{"compound": "La₂BiO₅", "space_group": "No. 5", "method": "DFT (r2SCAN)", "largest effective transverse piezoelectric coefficient of a clamped film [C m⁻²]": 0.52, "maximum piezoelectric energy-harvesting figure of merit (FOM) [GPa]": 2.2}
{"compound": "CsSi(P₂O₇)F", "space_group": "No. 4", "method": "DFT (r2SCAN)", "largest effective transverse piezoelectric coefficient of a clamped film [C m⁻²]": 0.22, "maximum piezoelectric energy-harvesting figure of merit (FOM) [GPa]": 0.99}
{"compound": "K3V(O2)4", "space_group": "I-42m", "method": "DFT (r2SCAN)", "largest effective transverse piezoelectric coefficient of a clamped film [C m⁻²]": 0.59}
{"compound": "thallium(I) orthovanadate", "space_group": "No. 44", "method": "DFT (r2SCAN)", "largest effective transverse piezoelectric coefficient of a clamped film [C m⁻²]": 0.54, "maximum piezoelectric energy-harvesting figure of merit (FOM) [GPa]": 1.4}
{"compound": "Ba₃CrO₆", "space_group": "No. 36", "method": "DFT (r2SCAN)", "largest effective transverse piezoelectric coefficient of a clamped film [C m⁻²]": 0.11, "maximum piezoelectric energy-harvesting figure of merit (FOM) [GPa]": 0.1}
{"compound": "zirconium tungstate", "space_group": "No. 31", "method": "DFT (r2SCAN)", "largest effective transverse piezoelectric coefficient of a clamped film [C m⁻²]": 0.62}
{"compound": "tetragonal lithamide", "method": "DFT (r2SCAN)", "largest effective transverse piezoelectric coefficient of a clamped film [C m⁻²]": 0.22, "maximum piezoelectric energy-harvesting figure of merit (FOM) [GPa]": 0.9}
{"compound": "Ba₅In₄Te₄S₇", "space_group": "No. 44", "method": "r2SCAN+rVV10 and r2SCAN", "largest effective transverse piezoelectric coefficient of a clamped film [C m⁻²]": 0.30, "maximum piezoelectric energy-harvesting figure of merit (FOM) [GPa]": 0.9}
{"compound": "BaAu2GeSe2S2", "space_group": "C2", "method": "r2SCAN+rVV10 and r2SCAN", "largest effective transverse piezoelectric coefficient of a clamped film [C m⁻²]": 0.30, "maximum piezoelectric energy-harvesting figure of merit (FOM) [GPa]": 0.7}
{"compound": "Na2SbF5", "space_group": "P212121", "method": "DFT (r2SCAN)", "largest effective transverse piezoelectric coefficient of a clamped film [C m⁻²]": 0.11, "maximum piezoelectric energy-harvesting figure of merit (FOM) [GPa]": 0.19}